Calculated properties

- TlAlF4 (space group C2/c), at 300 K: DFT (r2SCAN) lattice thermal conductivity κ_L in the a direction 0.96 W/m·K, lattice thermal conductivity along [010] 3.2 W/m·K, phonon thermal conductivity parallel to c 3.5 W/m·K
- SnSr2N2 (space group Cmce), T = 300 K: DFT (r2SCAN) (remark: metallic, and in good metals electrons carry most of the heat; the lattice part leaves out scattering by electrons, so may be too high) lattice thermal conductivity κ_L in the a direction 4.4 W/m·K, lattice thermal conductivity along [010] 3.6 W/m·K, phonon thermal conductivity parallel to c 2.9 W/m·K